Simulation summary

formula & space group & method & remark & optical absorption edge at 1 μm⁻¹ (direct transitions only) [eV] & calculated absorption onset energy minus bandgap [eV] & optical absorption edge at 10 μm⁻¹ (direct transitions only) [eV] & α_dir(589 nm) [per μm] & theoretical maximum power conversion efficiency of a 0.5 μm thick solar cell from direct absorption [%] \\
\hline
monoclinic SmO(OH) & P21/m & r2SCAN shifted to the HSE06 gap & 4f levels left out & 5.99 & 0.51 & 6.30 & 0.00 & 0.0 \\